DFT results

1. CuGeO2 (space group P4/nmm): HSE06 theoretical E_gap 0.00 eV